First-principles data

Calculations on Cl6 Cu2 K2 Rb1 [No. 12] with r2SCAN+U+rVV10 yield a formation energy per atom of -1.5 eV/atom.
Calculations on NaGaAs [C2/m] with r2SCAN meta-GGA yield a formation energy per atom of -0.5 eV/atom.
With r2SCAN meta-GGA, we obtain for CrZnAl2 [P4/mmm] a formation energy per atom of -0.1 eV/atom.
Calculations on C2 Co1 Li6 O14 P2 V1 [No. 6] with r2SCAN+U yield a formation energy per atom of -2.2 eV/atom.
Calculations on H1 La1 Mg1 Pb1 [No. 129] with r2SCAN meta-GGA yield a formation energy per atom of -0.7 eV/atom.
With r2SCAN meta-GGA, we obtain for B3 H18 Li1 Mg1 N2 [No. 176] a formation energy per atom of -0.3 eV/atom.
With r2SCAN meta-GGA, we obtain for Al5 Rh1 Sr1 [No. 123] a formation energy per atom of -0.4 eV/atom.
Calculations on Fe3 Ga2 Nb1 [No. 12] with r2SCAN meta-GGA yield a formation energy per atom of -0.1 eV/atom.
With r2SCAN meta-GGA, we obtain for Ga2 In5 Mg12 [No. 12] a formation energy per atom of -0.1 eV/atom.
With r2SCAN meta-GGA, we obtain for Ag8 Ca3 Mg1 [No. 160] a formation energy per atom of -0.2 eV/atom.
Calculations on C12H16Cl6N2O3 [No. 13] with r2SCAN+rVV10 yield a formation energy per atom of -0.4 eV/atom.
Calculations on C11H9N3O4 [No. 11] with r2SCAN+rVV10 yield a formation energy per atom of -0.3 eV/atom.
With r2SCAN meta-GGA, we obtain for Co5 Ni1 [No. 12] a formation energy per atom of 0.0 eV/atom.
Calculations on TlCuInF6 [Imma] with r2SCAN+U yield a formation energy per atom of -2.3 eV/atom.
With r2SCAN meta-GGA, we obtain for Al1 Ga4 Zn1 [No. 15] a formation energy per atom of 0.1 eV/atom.
Calculations on KSrHgSb [F-43m] with r2SCAN+rVV10 yield a formation energy per atom of -0.8 eV/atom.
With r2SCAN+rVV10, we obtain for C15H10N2O2S [No. 9] a formation energy per atom of -0.1 eV/atom.
With r2SCAN meta-GGA, we obtain for Zr2AlB2 [Cmmm] a formation energy per atom of -0.8 eV/atom.
With r2SCAN+rVV10, we obtain for Cl5 Sb1 [No. 14] a formation energy per atom of -0.9 eV/atom.
With r2SCAN+rVV10, we obtain for Ca3 Cl8 Cs2 [No. 12] a formation energy per atom of -2.7 eV/atom.
With r2SCAN+rVV10, we obtain for Ba1 Bi3 In1 [No. 31] a formation energy per atom of -0.4 eV/atom.
With r2SCAN+U, we obtain for CrTa2O5N [Cmmm] a formation energy per atom of -2.6 eV/atom.
With r2SCAN+rVV10, we obtain for Ir1 La1 Sb2 [No. 65] a formation energy per atom of -0.8 eV/atom.
Calculations on Ac3 Li1 O9 Ti2 [No. 164] with r2SCAN meta-GGA yield a formation energy per atom of -3.5 eV/atom.
With r2SCAN meta-GGA, we obtain for Ge2 In3 Ru1 Sc3 [No. 189] a formation energy per atom of -0.6 eV/atom.
Calculations on Ba2 Mg1 Sb2 [No. 36] with r2SCAN+rVV10 yield a formation energy per atom of -1.2 eV/atom.
With r2SCAN+U+rVV10, we obtain for Br6 Ca2 Mn1 [No. 162] a formation energy per atom of -1.9 eV/atom.
Calculations on Ag2 Ca3 Mg1 [No. 123] with r2SCAN meta-GGA yield a formation energy per atom of -0.2 eV/atom.
With r2SCAN meta-GGA, we obtain for Rb2Mg3CdF12 [R-3m] a formation energy per atom of -2.9 eV/atom.
Calculations on Lu5Co4Ge10 [P4/mbm] with r2SCAN meta-GGA yield a formation energy per atom of -0.6 eV/atom.
With r2SCAN meta-GGA, we obtain for Al5 Rh4 Ta1 [No. 123] a formation energy per atom of -1.0 eV/atom.
With r2SCAN+rVV10, we obtain for Fr1 S3 Sn1 [No. 2] a formation energy per atom of -0.8 eV/atom.